crystal	space group	system	theory	remark	result
surface decomposition of CH2N* to HCN* + H* on the Al termination of θ-CuAl2(001)	-	-	rev-vdW-DF2	not checked against measurements; the surface itself rearranges	reaction energy (each species adsorbed separately) 0.90 eV
a free-standing (111) film of 4 cation layers cut from polar orthorhombic (Pca21) HfO2	-	polar axis c, with 1 × (F⁻ added on the positive face and O replaced by F on the negative face) per 45 Å² cell	HSE06 on r²SCAN+rVV10 geometries	not checked against measurements; the k-mesh can miss a band edge	ionisation energy (polarization's positive face) 8.36 eV; ionisation energy (polarization's negative face) 7.70 eV; electron affinity (polarization's positive face) 2.56 eV; electron affinity (polarization's negative face) 1.89 eV; computed band gap (counting any surface states) 5.80 eV
Mo(110) with one threefold-site O atom per two top-layer Mo atoms (2×1 periodicity)	-	Cl atom (bonded to Al, and to Mo of the surface; one of 2 alike) of intact adsorbed AlCl3, adsorbate coverage of 0.89 per nm²	PBEsol ΔSCF on r²SCAN+rVV10 geometries	its lab check passed, but had no case like this; at best metastable, as a reacted form is lower	core-level Cl 2p3/2 binding energy (from the Fermi level, calibrated to one measured line) 199.18 eV
second transition state in the aqueous cleavage of the Si-N bond of Si(OH)3-N(SiH3)2 (a cluster model of silicon nitride) by HF with HCl	-	3 further explicit waters, etchant at 1 mol/L, its parts already together, associative path; at this point: Si-N breaks	ωB97M-V/SMD//B3LYP-D4	-	Si-N Wiberg bond order (bond to the leaving group) 0.22; intrinsic atomic orbital charge on the central Si 1.94 e; intrinsic atomic orbital charge on the leaving N -1.13 e
gaseous TaCl3(NEtMe)⁺	-	singlet, cation of: trichloro(ethylmethylamido)tantalum	ωB97X-D3(BJ)	-	zero-point energy 3.151 eV
gas-phase reaction TaF4Br → TaF4 + Br	-	-	ωB97M(2)//PBE0-D3(BJ)	-	bond dissociation enthalpy at 298 K 347.1 kJ/mol
nickel monosilicide	Pnma	aluminum–oxygen pair, where aluminum replaces silicon and oxygen is displaced from the center of a vacant nickel site,, MnP structure, 96-atom host supercell	DFT (r2SCAN)	not checked against measurements; may include binding to the vacancy beside O	binding energy (of the most stable configuration found, positive if they attract) 0.671 eV
the gas-phase dissociation AlMe(OSiH3) → Al(OSiH3) + CH3	-	-	ωB97M-V//ωB97X-D3(BJ)	not checked against measurements	bond dissociation energy at 0 K 1.25 eV